Simulation summary

Formula  Space group  Case  Functional  Result
K$_2$SrSnS$_4$  I-42m, tetragonal  -3% biaxial strain in the (001) plane  SevenNet-0+D3(BJ) (machine-learned potential)  E(ε) − E(0) 7.561 meV atom⁻¹; mean biaxial stress (tension positive) -1.648 GPa
wurtzite BeO  -  -2% biaxial strain in the (10-10) plane  r2SCAN+D3(BJ)  E(ε) − E(0) 9.605 meV atom⁻¹; mean biaxial stress (tension positive) -11.12 GPa
In$_3$GaP$_3$Sb  R3m, rhombohedral  -3% uniaxial strain along [1-100]  r2SCAN+SOC  E(ε) − E(0) 7.020 meV atom⁻¹; uniaxial stress σ (positive in tension) -2.785 GPa
wurtzite InAs  P6$_3$mc, hexagonal  -4.5% biaxial strain in the (0001) plane, other dimensions held  PET-OMAD-S (machine-learned potential)  E(ε) − E(0) 51.23 meV atom⁻¹; mean biaxial stress (tension positive) -7.164 GPa
CdAs$_2$  I4$_1$22, tetragonal  -2.4% uniaxial strain along [110], other dimensions held  PET-OMat-S (machine-learned potential)  E(ε) − E(0) 2.798 meV atom⁻¹; uniaxial stress σ (positive in tension) -1.429 GPa
GaAl$_2$BP$_4$  R3m, rhombohedral  +2.4% biaxial strain in the (0001) plane  DFT-PBEsol  E(ε) − E(0) 12.29 meV atom⁻¹; mean biaxial stress (tension positive) 4.375 GPa
In3Al2As3Sb2  R3m  +3% biaxial strain in the (10-10) plane  DFT-PBEsol  E(ε) − E(0) 15.04 meV atom⁻¹; mean biaxial stress (tension positive) 2.807 GPa
Sn$_2$S$_3$Se  P-1, triclinic  +1.6% biaxial strain in the (100) plane  r2SCAN+D3(BJ)-ATM  E(ε) − E(0) 5.606 meV atom⁻¹; mean biaxial stress (tension positive) 2.240 GPa
Mg3SSe2  Immm  -1% biaxial strain in the (001) plane  SOGGA11  E(ε) − E(0) 1.922 meV atom⁻¹; mean biaxial stress (tension positive) -1.503 GPa
CuC$_2$N$_3$  Cmcm, orthorhombic  -1% biaxial strain in the (001) plane  rVV10  E(ε) − E(0) 0.266 meV atom⁻¹; mean biaxial stress (tension positive) -0.325 GPa
BN  F-43m  +0.75% shear strain between [110] and [001]  DFT (LDA)  E(ε) − E(0) 0.479 meV atom⁻¹; shear stress τ 3.560 GPa
InGa$_6$P$_7$  Imm2, orthorhombic  +0.8% biaxial strain in the (001) plane  GFN1-xTB (tight binding)  E(ε) − E(0) 0.944 meV atom⁻¹; mean biaxial stress (tension positive) 0.822 GPa